First-principles data

formula	symmetry	case	functional	result
H2CdO2	P-3m1	+2% biaxial strain in the (0001) plane	PBEsol+D3	energy relative to the unstrained structure 3.564 meV/atom; avg. in-plane stress (+ = tension) 3.069 GPa
stishovite (SiO2)	P42/mnm	+2% uniaxial strain along [100]	PET-OMAD-S (machine-learned potential)	energy relative to the unstrained structure 3.152 meV/atom; stress along the uniaxial loading direction (positive for tension) 6.610 GPa
ordered Sc0.5In0.5N	R3m, #160	+0.8% biaxial strain in the (0001) plane	DFT-LDA	energy relative to the unstrained structure 1.642 meV/atom; avg. in-plane stress (+ = tension) 2.246 GPa
BaHgO2	R-3m, #166	-1.5% biaxial strain in the (0001) plane	DFT-LDA	energy relative to the unstrained structure 2.197 meV/atom; avg. in-plane stress (+ = tension) -1.087 GPa
zinc-blende SeZn	-	+1% biaxial strain in the (110) plane	Stillinger-Weber (force field)	energy relative to the unstrained structure 1.502 meV/atom; avg. in-plane stress (+ = tension) 1.058 GPa
Janus SnSSe	P3m1	+1% biaxial strain in the (0001) plane	r²SCAN+D3(BJ)	energy relative to the unstrained structure 1.946 meV/atom; avg. in-plane stress (+ = tension) 1.405 GPa
InN3Sc2	I4/mmm, #139	+1.2% uniaxial strain along [001]	PET-OMAD-S (machine-learned potential)	energy relative to the unstrained structure 1.170 meV/atom; stress along the uniaxial loading direction (positive for tension) 2.702 GPa
zinc-blende GaSb	F-43m	-2% biaxial strain in the (001) plane	PET-MAD-S 1.6 (machine-learned potential)	energy relative to the unstrained structure 5.559 meV/atom; avg. in-plane stress (+ = tension) -1.604 GPa
delafossite AlCuO2	R-3m, #166	-0.5% biaxial strain in the (0001) plane	rigid-ion Morse (force field)	energy relative to the unstrained structure 0.610 meV/atom; avg. in-plane stress (+ = tension) -2.000 GPa
brucite H2MgO2	-	-0.5% uniaxial strain along [11-20]	PBE+rVV10L	energy relative to the unstrained structure 0.153 meV/atom; stress along the uniaxial loading direction (positive for tension) -0.742 GPa
marcasite-type FeSe2	Pnnm, #58	+2% uniaxial strain along [001]	PET-OMat-S (machine-learned potential)	energy relative to the unstrained structure 4.288 meV/atom; stress along the uniaxial loading direction (positive for tension) 4.076 GPa
zinc-blende ZnS	F-43m	-1% uniaxial strain along [111]	DFT (PBEsol)	energy relative to the unstrained structure 0.811 meV/atom; stress along the uniaxial loading direction (positive for tension) -1.219 GPa